Calculated properties

[r2SCAN] amorphous InGaZnO4 (cooled at 270 K/ps), Zn atom (bonded to 4 O; 2.91 Å from the defect) at interstitial H (charge +1; as a hydroxyl; nearest metals Ga at 2.4 Å, Zn at 2.4 Å, Zn at 2.6 Å, Zn at 2.9 Å and Zn at 3.2 Å) (remark: such values missed their lab check; a learned potential made the glass): ⁶⁷Zn NQCC (C_Q) = -24.1 MHz, electric field gradient asymmetry parameter = 0.24